Calculated properties

r²SCAN run on Rh2I5Br (space group Cm) (remark: doubtful: it includes the strain energy of another functional's geometry) finished: enthalpy of formation = -0.57 eV per atom
LAK run on YNi2Zn (space group Pmma) (remark: doubtful: it includes the strain energy of another functional's geometry) finished: enthalpy of formation = -0.31 eV per atom
r2SCAN+rVV10 run on HfZrTiPtS8 (space group P2/m) finished: enthalpy of formation = -1.40 eV per atom
r²SCAN run on ZrNiSi2 (space group Pmn21) finished: enthalpy of formation = -0.64 eV per atom
r²SCAN run on Ca3Fe2O5I2 (space group I4/mmm) finished: enthalpy of formation = -2.25 eV per atom
HSE run on HgBi2 (space group P-3m1) (remark: doubtful: it relaxed to a cell whose proportions differ from the given one's by over 8%) finished: enthalpy of formation = 0.04 eV per atom
GGA-PBEsol run on Sr2Rh2Fe (space group Immm) (remark: not the ground state) finished: enthalpy of formation = -0.04 eV per atom
GGA-PBEsol run on La4PtSe3 (space group Cmmm) finished: enthalpy of formation = -1.76 eV per atom